Simulation summary

Calculations on HfNiIr2 in Cmcm with DFT-r2SCAN yield a crystal density of 17.66 g cm⁻³, an energy above the convex hull of competing phases of 54 meV per atom, a cohesive energy of the solid of 6.99 eV atom⁻¹ and an electronic density of states at the Fermi level N(E_F) of 0.73 per eV per atom.
With DFT-PBE, we obtain for CsNaCl2 in Fddd a crystal density of 2.58 g cm⁻³ and a cohesive energy of the solid of 2.99 eV atom⁻¹.
Calculations on Mn3Li7N6 in #162 with DFT-r2SCAN yield a crystal density of 3.81 g cm⁻³, an energy above the convex hull of competing phases of 138 meV per atom, a cohesive energy of the solid of 3.60 eV atom⁻¹ and an electronic density of states at the Fermi level N(E_F) of 0.24 per eV per atom.
With DFT-r2SCAN, we obtain for Co2O3 in R-3c a crystal density of 6.54 g cm⁻³, an energy above the convex hull of competing phases of -39 meV per atom and a cohesive energy of the solid of 4.92 eV atom⁻¹. Experiment gives Co2O3 (hexagonal) a density of 5.18 g/cm³.
Calculations on Al3Ni2Zr in #191 with DFT-r2SCAN yield a crystal density of 5.50 g cm⁻³, an energy above the convex hull of competing phases of 56 meV per atom, a cohesive energy of the solid of 4.92 eV atom⁻¹ and an electronic density of states at the Fermi level N(E_F) of 0.39 per eV per atom.
With DFT-r2SCAN, we obtain for Li4OsTaO7 in P1 a crystal density of 6.36 g cm⁻³, an energy above the convex hull of competing phases of 47 meV per atom and a cohesive energy of the solid of 5.46 eV atom⁻¹.
With DFT-r2SCAN, we obtain for U3SiB4 in #47 a crystal density of 12.63 g cm⁻³, an energy above the convex hull of competing phases of 85 meV per atom, a cohesive energy of the solid of 6.18 eV atom⁻¹ and an electronic density of states at the Fermi level N(E_F) of 0.80 per eV per atom.
With DFT-r2SCAN, we obtain for Sn2InSc in #123 a crystal density of 6.93 g cm⁻³, an energy above the convex hull of competing phases of 83 meV per atom, a cohesive energy of the solid of 3.52 eV atom⁻¹ and an electronic density of states at the Fermi level N(E_F) of 0.44 per eV per atom.
Calculations on scacchite (manganese(II) chloride) with r2SCAN+rVV10 yield a crystal density of 3.10 g cm⁻³, an energy above the convex hull of competing phases of -411 meV per atom and a cohesive energy of the solid of 3.70 eV atom⁻¹. Measurements on MnCl2 (R-3m) find a density of 2.977 g/cm³ (scacchite, given as specific gravity) and a cohesive energy of 3.5 eV per atom (heats of formation).
With DFT-r2SCAN, we obtain for copper niobate in #14 a crystal density of 5.55 g cm⁻³, an energy above the convex hull of competing phases of 31 meV per atom and a cohesive energy of the solid of 6.14 eV atom⁻¹. In the lab, CuNb2O6 (phase not stated) shows a density of 5.6 g/cm³.
With DFT-r2SCAN, we obtain for rubidium sulfide in #62 a crystal density of 3.19 g cm⁻³, an energy above the convex hull of competing phases of 14 meV per atom and a cohesive energy of the solid of 2.68 eV atom⁻¹. In experiments on Rb2S (antifluorite, Fm-3m), the cohesive energy is 189 kcal/mol, or 2.732 eV per atom. In experiments on Rb2S (cubic, Fm-3m), the density is 2.91 g/cm³ (298 K).
With optB86b-vdW, we obtain for Ba2Hf2O5Cl2 in I4/mmm a crystal density of 6.09 g cm⁻³ and an energy above the convex hull of competing phases of 126 meV per atom.
With DFT-r2SCAN, we obtain for CuZrHfP2 in #164 a crystal density of 8.10 g cm⁻³, an energy above the convex hull of competing phases of 129 meV per atom, a cohesive energy of the solid of 5.61 eV atom⁻¹ and an electronic density of states at the Fermi level N(E_F) of 0.42 per eV per atom.
With DFT-r2SCAN, we obtain for K2CS3 in #15 a crystal density of 1.59 g cm⁻³ and a cohesive energy of the solid of 3.67 eV atom⁻¹.
Calculations on MnCrO4H2 in #9 with PBE+U yield a crystal density of 4.29 g cm⁻³.
With r2SCAN+rVV10, we obtain for Li2CuO2 in Immm a crystal density of 3.79 g cm⁻³, an energy above the convex hull of competing phases of -28 meV per atom and a cohesive energy of the solid of 4.19 eV atom⁻¹. Experimentally, it has a density of 3.68 g/cm³ (single crystal, X-ray diffraction).
With r2SCAN+rVV10, we obtain for thallium fluoride in #63 a crystal density of 8.53 g cm⁻³, an energy above the convex hull of competing phases of 23 meV per atom and a cohesive energy of the solid of 3.49 eV atom⁻¹. Experiment gives TlF (Pbcm) a density of 8.23 g/cm³ (277 K) and a cohesive energy of 582 kJ/mol (heats of formation).
Calculations on Y2CoCH2 in #71 with DFT-r2SCAN yield a crystal density of 5.18 g cm⁻³, an energy above the convex hull of competing phases of -36 meV per atom, a cohesive energy of the solid of 4.83 eV atom⁻¹ and an electronic density of states at the Fermi level N(E_F) of 0.16 per eV per atom.
Calculations on VTaN in #156 with DFT-r2SCAN yield a crystal density of 11.37 g cm⁻³, a cohesive energy of the solid of 6.74 eV atom⁻¹ and an electronic density of states at the Fermi level N(E_F) of 0.48 per eV per atom.
With r2SCAN+rVV10, we obtain for VBiCa2O6 in #36 a crystal density of 5.02 g cm⁻³, an energy above the convex hull of competing phases of -41 meV per atom and a cohesive energy of the solid of 5.65 eV atom⁻¹.
Calculations on NiBe8B in R3m with DFT-r2SCAN yield a crystal density of 2.99 g cm⁻³, a cohesive energy of the solid of 4.16 eV atom⁻¹ and an electronic density of states at the Fermi level N(E_F) of 0.17 per eV per atom.
Calculations on YLiRb2Br6 elpasolite in #225 with r2SCAN+rVV10 yield a crystal density of 3.87 g cm⁻³, an energy above the convex hull of competing phases of 11 meV per atom and a cohesive energy of the solid of 3.69 eV atom⁻¹. As measured, YLiRb2Br6 (phase not stated) has a density of 3.8 g/cm³ (Ce-doped).
Calculations on CaCeF6 in P42/m with DFT-r2SCAN yield a crystal density of 4.31 g cm⁻³ and a cohesive energy of the solid of 5.49 eV atom⁻¹. Measurements on CaCeF6 (hexagonal) find a density of 5.01 g/cm³ (X-ray density).
With DFT-r2SCAN, we obtain for CsDyZnTe3 in Cmcm a crystal density of 5.60 g cm⁻³ and an energy above the convex hull of competing phases of -23 meV per atom. In experiments on it, the density is 5.803 g/cm³ (orthorhombic, 153 K, calculated from X-ray cell).
With DFT-PBE, we obtain for Mg3Sr2BaGe3 in #11 a crystal density of 4.07 g cm⁻³, an energy above the convex hull of competing phases of 9 meV per atom, a cohesive energy of the solid of 2.85 eV atom⁻¹ and an electronic density of states at the Fermi level N(E_F) of 0.025 per eV per atom.
Calculations on IrCo3Lu2 in #194 (no spin) with DFT-r2SCAN yield a crystal density of 13.50 g cm⁻³, a cohesive energy of the solid of 5.32 eV atom⁻¹ and an electronic density of states at the Fermi level N(E_F) of 0.488 per eV per atom.
Calculations on Cr2MnTeS3 in #8 with DFT-r2SCAN yield a crystal density of 4.62 g cm⁻³, an energy above the convex hull of competing phases of 80 meV per atom and a cohesive energy of the solid of 3.93 eV atom⁻¹.
With r2SCAN+rVV10, we obtain for strontium hydroxide in #36 a crystal density of 3.17 g cm⁻³ and a cohesive energy of the solid of 4.40 eV atom⁻¹.
Calculations on Cd2PdBa5 in #69 with DFT-r2SCAN yield a crystal density of 5.03 g cm⁻³, an energy above the convex hull of competing phases of 31 meV per atom, a cohesive energy of the solid of 2.38 eV atom⁻¹ and an electronic density of states at the Fermi level N(E_F) of 0.74 per eV per atom.
With r2SCAN+rVV10, we obtain for CsLuGeS4 in R-3 a crystal density of 3.82 g cm⁻³, an energy above the convex hull of competing phases of 89 meV per atom and a cohesive energy of the solid of 4.47 eV atom⁻¹.
With DFT-PBE, we obtain for Au2SrO2 in #141 a crystal density of 9.35 g cm⁻³, an energy above the convex hull of competing phases of 144 meV per atom and a cohesive energy of the solid of 3.89 eV atom⁻¹.
With DFT-r2SCAN, we obtain for Y2Pt3Ge5 in Ibam a crystal density of 10.03 g cm⁻³, an energy above the convex hull of competing phases of 34 meV per atom, a cohesive energy of the solid of 5.28 eV atom⁻¹ and an electronic density of states at the Fermi level N(E_F) of 0.28 per eV per atom.